First-principles data

formula & space group & case & functional & remark & electron affinity [eV] \\
\hline
Ga$_{2}$Al$_{3}$AsSb$_{4}$ & Cm, #8 & (0 1 0) slab, 6.4 Å thick film & LDA & - & 4.90 \\
GeSi$_{5}$ & R32, #155 & (10$\bar{1}$1) slab, H-terminated 11.1 Å slab & HISS & - & 3.19 \\
RbAuSeS$_{2}$ & C2/c, #15 & (1 0 0) slab, 9.1 Å thick film & MVS & doubtful: the cells may differ in a second way, such as a distortion that only some of them made, so their differences needn't come from the stated change & 2.95 \\
scandium selenide (ScSe$_{2}$) & - & neutral $\mathrm{V_{Se}}$ (4-fold site) in a sheet, 36-atom supercell & HSE06 & - & 4.02 \\
magnesium cadmium selenide (MgCd$_{2}$Se$_{3}$) & P$\bar{3}$m1, #164 & (10$\bar{1}$0) slab, 13.7 Å thick film & HSE06 & - & 4.85 \\
In$_{4}$AlPAs$_{4}$ & I$\bar{4}$m2, #119 & (1 0 0) slab, 8.4 Å thick film & LDA & - & 4.28 \\
Cs2IrFCl5 & I4mm & (100) surface, 14.2 Å film & HSE06 & - & 5.81 \\
magnesium nickel oxide (Mg$_{4}$NiO$_{5}$) & C2/m, #12 & (1 0 0) slab, 8.6 Å thick film & HISS & - & 3.54 \\
potassium sodium phosphide (KNa$_{2}$P) & Pmmn, #59 & (1 0 0) slab, 14.7 Å thick film & PBEsol & - & 3.01 \\
strontium tin telluride (SrSn$_{5}$Te$_{6}$) & C2/m, #12 & (0 1 0) slab, 20.2 Å thick film & HSE06 & - & 4.29 \\
strontium zirconium palladium telluride (SrZrPdTe$_{3}$) & P2$_{1}$/m, #11 & (0 1 0) slab, 8.2 Å thick film & BEEF-vdW & - & 3.99 \\
tungsten ditelluride & P$\bar{6}$m2, #187 & two-dimensional crystal, number of layers: 2 & HSE06 & - & 3.51 \\
Sn2Se3Te & Pm & sheet, 2 layers & r2SCAN+D3(BJ) & doubtful & 5.68 \\
ordered MgSe$_{0.5}$Te$_{0.5}$ & R$\bar{3}$m, #166 & (11$\bar{2}$0) slab, 12.1 Å thick film & r2SCAN & - & 3.62 \\
cesium calcium manganese chloride (CsCaMnCl$_{6}$) & C2, #5 & (1 0 0) slab, 6.9 Å thick film & r2SCAN & - & 6.00 \\
ScCuSSe & C2/m, #12 & (1 0 0) slab, 6.2 Å thick film & r2SCAN & - & 3.94 \\